Calculated properties

1. In₂GaAs₃ (space group Cm): r²SCAN cell volume per atom 26.5 Å^3/atom